[DFT-HSE06] BaCuSO [Pmmm, orthorhombic]: ΔEf = -1.13 eV/atom